## GaInO4Zn (space group R3m, no. 160), vanadium dopant on an In site, ordered cell, defect charge +2, defect density 1e20 cm⁻³, scattering by free carriers not included
HSE06 (partly with r²SCAN force constants) + T-matrix and Boltzmann transport results
remark: the same calculation in r2SCAN missed its lab check on dopants that give free carriers; the defect's scattering is probably a little low; the change in the bonds probably reaches beyond the atoms calculated; the real, disordered material conducts heat much less well
mean phonon-defect scattering rate (0.5 THz): 0.081 ns⁻¹
mean phonon-defect scattering rate (1 THz): 1.1 ns⁻¹
mean phonon-defect scattering rate (1.5 THz): 5.7 ns⁻¹
mean phonon-defect scattering rate (2 THz): 16 ns⁻¹
mean phonon-defect scattering rate (3 THz): 99 ns⁻¹
mean phonon-defect scattering rate (4 THz): 110 ns⁻¹

## gas-phase dissociation AlMe(PH3) → Al(PH3) + CH3
CCSD(T)//ωB97X-D3(BJ) results
remark: not checked against measurements
bond dissociation energy at 0 K: 2.87 eV

## H-capped silicon (100)-(2×1) surface, one H on each atom of the dimers, inhibitor layer of ethanol (bound by EtOH → C2H5O* + H*, opening a bond of the surface), 1.18 nm² supercell
optB88-vdW//r²SCAN+rVV10 results
remark: r2SCAN+rVV10 missed its lab check on layers' densities and losses; this layer may not form
saturation coverage (until sites run out or further molecules gain over 0.5 eV less than the first): 3.4 molecules per nm²

## Hf6NiSb2 (space group P-62m, no. 189), r2SCAN-relaxed structure
GGA-PBEsol results
mean Fermi velocity: 3.76 ×10⁵ m/s

## Ir substituting for Al at the Σ3 (112)[1-10] symmetric tilt grain boundary in IrAl with the CsCl structure, energetically preferred site, antisite coverage of one per 0.88 nm²
r2SCAN meta-GGA results
shortest Ir-Al distance from the antisite atom: 2.33 Å
shortest Ir-Ir distance from the antisite atom: 2.66 Å
Bader charge of the Ir antisite atom: -1.08 e
Hirshfeld magnetic moment of the Ir antisite atom: 0.00 μB
Voronoi volume of the Ir antisite atom: 14.6 Å³

## amorphous In-Ga-Zn oxide (In:Ga:Zn = 1:2:1), O atom (neighbours Ga at 1.90 Å (which has 4 O), In at 2.15 Å (6 O), In at 2.25 Å (5 O)), defect-free, quenched sample 3, 1 eV broadening, energy scale calibrated to ZnO's measured peak
LAK with a full core hole on r²SCAN geometries results
remark: not checked against measurements; a learned potential made the glass
peak cross-section of the O K-edge absorption (1st of 2 peaks): 1.14 Mb
peak cross-section of the O K-edge absorption (2nd of 2 peaks): 0.75 Mb

## clean TiN (100) facet, HfCl4 adsorbed on a full inhibitor layer of butanethiol (bound by BuSH → C4H9S* + ½ H2; 5.6 per nm²), 1.78 nm² supercell
r²SCAN+rVV10 results
remark: not checked against measurements; the reference layer relaxed to a lower form
molecular adsorption energy (negative if bound): -0.33 eV

## zircon-type HfO4Si, (V(O) + V(O)) complex, charge -3, spin 1/2, about C1 symmetry, nucleus: O with 1 Si at 1.62 Å and 2 Hf at 2.09 to 2.26 Å, 2.26 Å from the atom with the most spin
r²SCAN on HSE06 geometries results
quadrupole coupling eQVzz/h of ¹⁷O: -3.02 MHz
net spin on the atom (in its Voronoi cell): 0.046 electrons